First-principles data

- Ni at the fcc Rh Σ5 (210)[001] symmetric tilt GB, one solute atom per 0.81 nm²: r²SCAN (remark: not checked against measurements; the host has moments that may be an artifact) surface segregation energy from a substitutional site in bulk Rh, solute at its most stable site on either fracture surface (negative if bound) -0.41 eV